{"formula": "Mg3Ir3ZnGa2", "sg": "P-62m", "case": "Pt substituting for Ir, 1 in 9", "xc": "r2SCAN", "a-axis lattice constant [Å]": 7.313, "unit-cell parameter c [Å]": 2.872, "⟨d⟩ from the doped site to its 13 NNs [Å]": 2.819, "relative change in mean atomic volume [%]": 0.503}
{"formula": "cubic BaSnO3", "sg": "Pm-3m", "case": "Nb substituting for Ba, 1 in 8", "xc": "PBEsol", "a-axis lattice constant [Å]": 4.154, "relative change in mean atomic volume [%]": 2.314}
{"formula": "TaMoN", "sg": "P4/nmm", "case": "Se substituting for N, 12.5% Se", "xc": "r2SCAN", "a-axis lattice constant [Å]": 3.131, "unit-cell parameter c [Å]": 7.955, "⟨d⟩ from the doped site to its 6 NNs [Å]": 2.453, "relative change in mean atomic volume [%]": 5.404}
{"formula": "monoclinic Ir₅Ni", "sg": "#6", "xc": "PBEsol", "a-axis lattice constant [Å]": 2.710, "b-axis lattice constant [Å]": 4.341, "unit-cell parameter c [Å]": 7.075, "density ρ [g/cm³]": 20.73, "mean distance to the closest neighbouring atom [Å]": 2.637, "average distance d_avg from Ni to the 12 nearest atoms [Å]": 2.661}